crystal  space group  theory  remark  result
ScOCl  #59  r2SCAN+rVV10, averaged at 300 K  -  mean hole mass 2.02 mₑ
Ta$_3$Co  #223  r2SCAN+rVV10  -  volume 16 Å³ per atom
SrSn$_2$  #166  r2SCAN meta-GGA  -  net moment 0.0 μB per atom
MgGeAs  #63  r2SCAN, from the optical spectrum  -  plasma energy of the free electrons 4.27 eV
cubic Cs$_2$CuSbCl$_6$  -  r2SCAN meta-GGA  -  density-of-states mass of the electrons 0.912 mₑ; electron mass in the lightest direction 0.365 mₑ; electron mass in the heaviest direction 0.365 mₑ; electrons' distance to the next band at their edge 2.13 eV; density-of-states mass of the holes 1.493 mₑ; hole mass in the lightest direction 0.551 mₑ
Li$_2$ZnAl$_2$  #166  r2SCAN meta-GGA  -  width of the hyperbolic range of photon energy 0.00 eV; chroma C* 3; lightness L* 88; redness a* 0.00; yellowness b* 3; least plasma energy over polarisations 5.37 eV
CaSn  #65  GGA-PBEsol  -  shear modulus 26 GPa; Young's modulus 65 GPa
Li2MoO4  Pmn21  r2SCAN+rVV10  without LO-TO splitting  top optical phonon 921 cm⁻¹